Computed values

According to r2SCAN+rVV10, the ligand transfer F* + SiBr4 → Br* + SiFBr3, which hands Br to a top Zr atom (originally bonded to 5 F and 3 O) on fluorinated ($\bar{1}$11)-oriented slab of monoclinic ZrO$_2$ with 18.0 × 10¹⁴ fluorine atoms per cm² (surface unit cell of 1.33 nm²) (remark: the product has a lower form; the starting site has a lower form; the surface is metastable, as it has a lower form) has a zero-point vibrational energy correction to the overall reaction energy, separated reactants to separated products of 0.01 eV. At the r2SCAN+rVV10 level, the reaction AsH* → As* + H* (decomposition of an adsorbed fragment; the group's H moves to a surface Ge atom that is three or more bonds from its site) bridging neighbouring atoms of two dimers in one row (Ge and Ge) on otherwise clean Ge(001)-2×1 (2.56 nm² cell) (remark: other bonds change too; the surface rearranged as it relaxed) shows a zero-point vibrational contribution to the energy of reaction of 0.00 eV. At the r2SCAN+rVV10 level, the reaction GeH4(g) → GeH3* + H* (dissociative adsorption; GeH3 goes to the In rest atom and H to the In adatom) at an adatom and the nearest rest atom (bare In and bare In) on bare InN(0001)-2×2 surface with In adatoms (surface cell area 1.30 nm²) (remark: its electronic state is in doubt; the path was followed in a higher electronic state) shows a zero-point energy correction to the reaction energy from the separated reactants to the product of -0.02 eV. According to r2SCAN+rVV10, the reaction F* + H* → HF(g) (recombinative desorption) at facing atoms of two dimer rows (Si-F and Ge-H) on (2×1)-reconstructed Si(001) slab with the remaining surface sites capped by H atoms (2.36 nm² surface cell) (remark: a state with two lone dangling bonds may have a lower, spin-polarized form) has a ZPVE correction to the reaction energy to the separated products of -0.02 eV. According to r2SCAN+rVV10, the etch step H(g) → H (on the site's neighbour Si), with none of the surface's bonds parted, though Si-Si is stretched to 2.9 Å (the first reaction of H• near the C-Si back bond of (*Si)2(*SiH)CH; C in place of the reacting Si atom) on Si(100)-(2×1), with one H on each dimer atom (1.18 nm² cell) has a ZPE correction to the reaction energy (separated reactants → product) of 0.19 eV. According to r2SCAN+rVV10, the reaction Zr-O + HBr → Zr-Br + H-O of one molecule with one Zr-O bond in non-crystalline Zr$_2$Al$_2$O$_7$ (at one representative 2.17 Å Zr–O bond, attacked Zr coordinated by 8 O, leaving O by 1 Al and 2 Zr at 97° and 112° to that bond) (remark: a learned potential made the glass; other bonds change too; the molecule splits at another bond first; the attacked bond doesn't fully break) has a ΔE$_{ZPE}$ for the reaction (starting from the free gas and the empty glass) of 0.15 eV. At the r2SCAN+rVV10 level, the reaction Al-O + H2 → Al-H + H-O of one molecule with one Al-O bond in non-crystalline LaAlO$_3$ (attack on Al with 4 O ligands, at one bond of length 1.78 Å selected for a low TS, leaving O attached to 3 Al and 1 La at 91°, 92° and 175° relative to the bond) (remark: a learned potential made the glass; other bonds change too; the attacked bond doesn't fully break) shows a ΔE$_{ZPE}$ for the reaction (starting from the free gas and the empty glass) of 0.24 eV. According to r2SCAN+rVV10, the etch step (*O)SiF3 + HF(g) + NH3(g) → *OH + NH3(g) + SiF4(g) (HF breaking the last Si-O back bond, with NH3 as the proton's relay) on hydroxylated α-cristobalite SiO$_2$(101) (4.9 OH/nm², single silanols) (1.63 nm² supercell) has a zero-point contribution to ΔE$_{rxn}$ from separated reactants to separated products of 0.06 eV. At the r2SCAN+rVV10 level, the reaction Ca-O + HF → Ca-F + H-O of one molecule with one Ca-O bond in non-crystalline CaMgSi$_2$O$_6$ (one 2.36 Å bond picked as representative, attacked Ca with 6 O and leaving O with 1 Si + 1 Mg + 1 Ca at 104°/129° to the bond) (remark: a learned potential made the glass; other bonds change too; the attacked bond doesn't fully break) shows a ΔE$_{ZPE}$ for the reaction (starting from the free gas and the empty glass) of 0.10 eV. According to r2SCAN+rVV10, the reaction Hf-O + H2 → Hf-H + H-O of one molecule with one Hf-O bond in amorphous HfAl2O5 (at one 1.93 Å bond picked for a low transition state, with the attacked Hf bonded to 7 O, and the leaving O to 2 Hf at an angle of 150° to the bond) (remark: a learned potential made the glass; the attacked bond doesn't fully break) has a ΔE$_{ZPE}$ for the reaction (starting from the free gas and the empty glass) of 0.24 eV. According to r2SCAN+rVV10, the ligand transfer F* + AlCl(CH3)2 → CH3* + AlFCl(CH3), which hands CH3 to a top Y atom (originally bonded to 3 O and 3 F) on fluorinated bixbyite Y$_2$O$_3$(111) with 3.1 F/nm² (surface unit cell of 1.94 nm²) (remark: the ligand ends on another atom) has a zero-point vibrational energy correction to the overall reaction energy, separated reactants to separated products of -0.04 eV. At the r2SCAN+rVV10 level, the etch step (*NH)2(*O)SiF + HCl(g) → (*NH)2SiClF + *OH (HCl breaking the Si-O back bond) on amorphous Si$_2$N$_2$O with NH$_2$, OH and NH surface densities of 1.7, 3.4 and 3.4 nm⁻², respectively (Si center with initial d(Si–F) = 1.59 Å, d(Si–O) = 1.64 Å and d(Si–N) = 1.69, 1.71 Å, breaking the 1.64 Å bond, cell area 1.18 nm²) (remark: its edge-sharing tetrahedra may be unusually reactive; one patch of a glass that a learned potential made; one site of one small amorphous model; the surface is metastable, as it has a lower form) shows a ZPE correction to the reaction energy (separated reactants → product) of 0.10 eV. According to r2SCAN+rVV10, the reaction Ti(NMe2)4 → Ti(NMe2)3* + NMe2* (dissociative adsorption) on clean (110) surface of Nb (surface cell area 1.23 nm²) has a zero-point energy correction to the reaction energy from the separated reactants to the product of -0.05 eV. According to r2SCAN+rVV10, the reaction Al-N + H2S → Al-SH + H-N of one molecule with one Al-N bond in amorphous AlN (at one 1.97 Å bond picked as typical, with the attacked Al bonded to 4 N, and the leaving N to 4 Al at angles of 89°, 107° and 112° to the bond) (remark: a learned potential made the glass; other bonds change too; the molecule falls apart with no barrier) has a ΔE$_{ZPE}$ for the reaction (starting from the free gas and the empty glass) of 0.20 eV. At the r2SCAN+rVV10 level, the reaction Hf-O + H2S → Hf-SH + H-O of one molecule with one Hf-O bond in non-crystalline HfSiO$_4$ (local geometry of one 2 Å bond selected for an energetically low transition state: target Hf linked to 6 O, outgoing O to 1 Si and 1 Hf at 164° relative to the reacting bond) (remark: a learned potential made the glass; other bonds change too; the attacked bond doesn't fully break) shows a ΔE$_{ZPE}$ for the reaction (starting from the free gas and the empty glass) of 0.17 eV. At the r2SCAN+rVV10 level, the ligand transfer F* + SiCl(CH3)3 → Cl* + SiF(CH3)3, which hands Cl to a top Al atom (originally bonded to 5 F) on alpha-AlF$_3$ (01$\bar{1}$2), 5-fold coordinated site (surface unit cell of 1.92 nm²) (remark: the ligand ends on another atom) shows a zero-point vibrational energy correction to the overall reaction energy, separated reactants to separated products of 0.00 eV. According to r2SCAN+rVV10, the etch step (*N)2(*NH)SiCl + HF(g) + H2O(g) → (*N)2SiClF + *NH2 + H2O(g) (HF breaking the Si-N back bond (to *NH), with H2O as the proton's relay) on β-phase Si$_3$N$_4$ (0001) surface functionalized with chlorine at 6.0 atoms/nm² and NH at 6.0 groups/nm² (1.50 nm² supercell) (remark: the path runs on past a lower adduct) has a zero-point contribution to ΔE$_{rxn}$ from separated reactants to separated products of 0.14 eV. According to r2SCAN+rVV10, the reaction La-O + NH3 → La-NH2 + H-O of one molecule with one La-O bond in non-crystalline La$_2$Hf$_2$O$_7$ (one representative bond of length 2.57 Å between the attacked La (bound to 6 O) and the departing O (bound to 4 La, at 97°, 98° and 146° to the bond)) (remark: a learned potential made the glass; other bonds change too; the attacked bond doesn't fully break) has a ΔE$_{ZPE}$ for the reaction (starting from the free gas and the empty glass) of 0.08 eV. According to r2SCAN+rVV10, the reaction BH3 → BH2* + H* (dissociative adsorption) on clean (111) surface of Rh (surface cell area 0.99 nm²) (remark: other bonds change too; r2SCAN+rVV10's magnetism here may be an artefact) has a zero-point energy correction to the reaction energy from the separated reactants to the product of -0.06 eV. At the r2SCAN+rVV10 level, the reaction O-TaCl4* + H2O → O-TaCl3(OH)* + HCl (co-reactant's ligand exchange; following O-H* + TaCl5 → O-TaCl4* + HCl; the grafted Ta is bonded to two O of the surface; one surface proton has also moved) on hydroxylated h-La$_2$O$_3$(0001) with 10.0 OH/nm² (surface cell area 1.20 nm²) shows a zero-point vibrational energy (ZPVE) correction to the reaction energy between separated reactants and separated products of -0.07 eV. According to r2SCAN+rVV10, the reaction Al-O + HBr → Al-Br + H-O of one molecule with one Al-O bond in non-crystalline Al$_3$O$_3$N (one scissile bond of 1.93 Å chosen for a low-energy product, 5 O around the attacked Al, 3 Al around the leaving O at 113° and 124° to the scissile bond) (remark: a learned potential made the glass; other bonds change too; the molecule falls apart with no barrier) has a ΔE$_{ZPE}$ for the reaction (starting from the free gas and the empty glass) of 0.19 eV. At the r2SCAN+rVV10 level, the etch step O3(g) → O (on 1 C) + O2 (on 1 C) (O3 breaking its O-O bond) on bare diamond(100), with symmetric dimers (2×1) (surface unit cell of 1.01 nm²) (remark: its electronic state is in doubt; r2SCAN+rVV10's magnetism here may be an artefact) shows a zero-point energy correction to the reaction energy, from separated reactants to product of 0.08 eV. According to r2SCAN+rVV10, the reaction La-O + H2 → La-H + H-O of one molecule with one La-O bond in non-crystalline La$_2$Si$_2$O$_7$ (one bond selected for low TS and product energies, r = 2.36 Å, CN(attacked La) = 7 O, CN(leaving O) = 3 La, angles to the bond at the leaving atom 109° and 110°) (remark: a learned potential made the glass; other bonds change too; the attacked bond doesn't fully break) has a ΔE$_{ZPE}$ for the reaction (starting from the free gas and the empty glass) of 0.17 eV. According to r2SCAN+rVV10, the etch step *GaCl2 + *N + HF(g) + H2O(g) → *GaCl2-F + *N-H + H2O(g), where F is shared with Ga (HF splitting its H-F bond over GaCl2 and N, with H2O as the proton's relay) on Cl-covered GaN(0001) having three Cl atoms for each four uppermost Ga (surface unit cell of 1.05 nm²) (remark: other bonds change too; the polar slab has an unscreened field; the product isn't quite the equation's) has a zero-point vibrational energy correction to the overall reaction energy, separated reactants to separated products of 0.13 eV.